First-principles data

At the DFT-r2SCAN level, TiNbSi₄ in Amm2 shows a mean density of states in a window of roughly ±0.4 eV centred on EF of 0.372 states/eV per atom. At the PBE+D3(BJ) level, B1 CdO shows a shear modulus (VRH average) of 47.34 GPa, an E_VRH of 127.0 GPa, a second-order elastic constant C11 of 201.5 GPa, a second-order elastic constant C12 of 99.21 GPa, a second-order elastic constant C44 of 44.95 GPa and a VRH Poisson's ratio of 0.341. At the revPBE+D3 level, Au3In in Pmmn shows a mean density of states in a window of roughly ±0.2 eV centred on EF of 0.298 states/eV per atom. According to MACE-MPA-0 (machine-learned potential), Zr₃TiN₂ (010) in Amm2 (film 3.8 angstroms in thickness) has a surface energy γ of 2.0 J/m2. According to DFT-PBEsol, Na₂FeCdAs₂ (001) in P4̄m2 (film 21.6 angstroms in thickness) has a mean density of states in a window of roughly ±0.2 eV centred on EF of 0.730 states/eV per atom, a spin polarization P close to the Fermi level of -69.14 % and a maximum local spin moment of 2.953 μB. According to DFT-r2SCAN, SrSi₂ (001) in P4₃32 (film 4.9 angstroms in thickness) has a vacuum work function of 3.3 eV. At the HSE03 level, HfZrTi₂O₈ (100) in Imm2 (film 10.1 angstroms in thickness) shows a calculated electronic band gap of 3.0 eV. At the DFT-PBEsol level, PtCdPb (110) in F4̄3m (film 9.2 angstroms in thickness) shows a mean density of states in a window of roughly ±0.2 eV centred on EF of 0.467 states/eV per atom.